Task: estimate the LDA result for a Hf6C3N2O(100) slab in C2/m (t_film = 13.7 Å) (remark: doubtful: it includes the strain energy of another functional's geometry).
Answer: surface energy 2.3 J/m²

Q: What does PET-MAD-S 1.6 (machine-learned potential) give for CsMgBi in P4/nmm (remark: without LO-TO splitting)?
A: The highest phonon wavenumber at q = 0 (without LO–TO splitting) is 265 1/cm.

Task: estimate the PBEsol result for Pu4Bi3Sb in Pm-3m.
Answer: V/N 31 Å³/atom

Q: What does rev-vdW-DF2 give for H4NI phase III?
A: The C44 is 7.24 GPa and the Poisson's ratio (Voigt–Reuss–Hill average) is 0.232.